{"compound": "Sr₂Bi₂O₅", "space_group": "Pnma", "system": "substitutional titanium impurity at the bismuth site (site 2 of 2), 1 out of 8", "method": "PBEsol", "substitution energy [eV]": -3.60}
{"compound": "Hf₃Ge", "space_group": "P1", "system": "substitutional aluminum impurity at the germanium site, 1 out of 8", "method": "r2SCAN", "substitution energy [eV]": 1.39}
{"compound": "CdHg3ZnSe5", "space_group": "Imm2", "system": "Bi substituting for Se (site 4 of 5), 1 in 15", "method": "r2SCAN+SOC", "remark": "doubtful: it includes the strain energy of another functional's geometry", "substitution energy [eV]": 2.09}
{"compound": "YbAu₄", "space_group": "C2/m", "system": "substitutional indium impurity at the gold site, 1 out of 24", "method": "MACE-MPA-0 (machine-learned potential)", "substitution energy [eV]": -0.01}